formula	system	theory	remark	result
Si(111), with one CH3 on each top Si atom	etch step (*Si)3Si(CH3) + HBr(g) → (*Si)2SiBr(CH3) + *SiH (HBr breaking the Si-Si back bond), 1.15 nm² cell	r2SCAN+rVV10	not checked against measurements	pre-reaction adsorption energy (negative = favorable) -0.15 eV; ΔE_rxn from isolated reactants to product 1.10 eV
Al(CH₃CH(CH₂)CH₃)2F* → Al(CH₃CH(CH₂)CH₃)F* + CH₃CH(CH₂)CH₃* on the Al-terminated NiAl(100) surface	-	optB88-vdW//rev-vdW-DF2	the same calculation in rev-vdW-DF2 missed its lab check; the barrier may be far too high, as the top wasn't joined to the reactant; no saddle, as the path falls straight to the products	Ea along the proposed path (from the adsorbed reactant) 0.34 eV; highest energy on the proposed pathway, relative to the vapor-phase reactant -2.23 eV
(In, La) co-doped layered hexagonal AlN with 16.7% In and 16.7% La on the cation sites, layers held flat	stress-free, one quasi-random Al32In8La8N48 cell	HSE06 on r2SCAN+rVV10 geometries	not checked against measurements	ΔE vs. wurtzite (B4) 323.5 meV per formula unit
Al₂O₃ layer on the (0001) surface of GaN	O atom (bonded to 2 Al at 1.85 to 1.90 Å and 1 Ga at 1.92 Å; 4.5 Å from the defect's centre; 0.8 Å into the amorphous Al2O3 from the interface at the Ga face (0001) of GaN) at an N vacancy (charge +1; 1.5 Å into the GaN from the interface at the Ga face (0001) of GaN) in a stack	hybrid DFT (HSE06)	one small model of the interface; the glass has partly ordered; includes a wider rearrangement of the stack; atoms move off their sites	O IAO charge (ground state) -0.84 e